- Zn2CdTe3 (Cc): r2SCAN + SOC valence-band spin-splitting energy 0.00 meV, magnitude of the conduction-band spin splitting 0.00 meV